| Compound | Space group | Case | Theory | Remark | Result |
|---|---|---|---|---|---|
| Cu2 In1 Sc2 | P4/mbm, #127 | - | r2SCAN | - | ρ 6.16 g/cm^3; decomposition energy (negative if stable) -36 meV atom⁻¹; cohesive energy of the solid 4.07 eV per atom; electronic DOS g(EF) 0.69 per eV per atom |
| Al1 Be3 Cu1 O5 | R3m, #160 | temperature: 300, grain: 20 | r2SCAN+U | - | lattice thermal conductivity along the most conductive direction at 300 K (BTE, r2SCAN+U) 114.29 W m⁻¹ K⁻¹; orientation-averaged κph at 300 K with all elements monoisotopic (Boltzmann transport, r2SCAN with a Hubbard U correction) 89.69 W m⁻¹ K⁻¹; relative weight of four-phonon processes in the scattering of heat-conducting phonons at 300 K (r2SCAN+U Boltzmann transport) 4.8 %; phonon mean free path at 50% cumulative lattice thermal conductivity at 300 K (BTE, r2SCAN+U) 52.7 nm; BTE-calculated LTC along the a axis at 300 K using r2SCAN+U 114.29 W m⁻¹ K⁻¹; b-axis κL at 300 K from the phonon BTE with r2SCAN+U 114.29 W m⁻¹ K⁻¹ |
| H6 Na2 Pd1 | Fm-3m, #225 | - | HSEsol | - | theoretical E_gap 3.75 eV |
| Hg2As3P | Cm | - | r2SCAN+rVV10 | without scattering by electrons; metallic, and in good metals electrons carry most of the heat; the lattice part leaves out scattering by electrons, so may be too high | κL along a at 300 K (BTE, r2SCAN) 3.56 W m⁻¹ K⁻¹; lattice contribution to the thermal conductivity along b at 300 K (Boltzmann transport, r2SCAN meta-GGA) 7.47 W m⁻¹ K⁻¹; c-axis lattice thermal conductivity at 300 K from the Boltzmann transport equation with r2SCAN 9.51 W m⁻¹ K⁻¹; average lattice thermal conductivity κL at 300 K without isotope scattering (Boltzmann transport equation, r2SCAN) 6.13 W m⁻¹ K⁻¹; max. principal κL (300 K, BTE, r2SCAN) 9.52 W m⁻¹ K⁻¹ |
| Be2 Hf1 | P6/mmm, #191 | - | r2SCAN | - | magnetic moment 0.00 Bohr magnetons per atom |
| Hf3 O30 Pb10 Sn7 | R3, #146 | - | r2SCAN+rVV10 with the gap of HSE06, with independent particles | - | k_film(193 nm) 1.39; film RI at 193 nm 2.88 |
| Cu1 Hg3 O4 | P-4, #81 | - | r2SCAN+U | - | V/N 14.6 Å^3/atom |
| LaBiAl2S6 | Pmn21 | - | r2SCAN with the gap of HSE06, with independent particles | - | k_film(248 nm) 1.81; film RI at 248 nm 2.97 |
| H4 Mg1 Rb2 | I4/mmm, #139 | - | HSE06 | - | theoretical E_gap 4.28 eV |
| Bi1 Tl1 | Pm-3m, #221 | - | r2SCAN | - | magnetic moment 0.00 Bohr magnetons per atom |
| Rh8 Si3 Zn1 | Pm, #6 | - | r2SCAN | - | E_form -0.61 eV per atom |
| LiNi2O4 spinel | - | - | r2SCAN | - | ρ 4.87 g/cm^3; decomposition energy (negative if stable) 20 meV atom⁻¹; cohesive energy of the solid 4.50 eV per atom; electronic DOS g(EF) 0.47 per eV per atom |
| InO | I4/mmm | - | revTPSS | - | ρ 5.91 g/cm^3 |
| Ca2 Cd1 Ni2 | Immm, #71 | - | r2SCAN | - | E_form -0.17 eV per atom |
| Ag1 Ir3 O8 | C2/m, #12 | - | r2SCAN | - | bulk elastic modulus 234 GPa |
| YBeSi | P63/mmc | (11-28) surface | PBEsol | - | work function Φ 3.72 eV |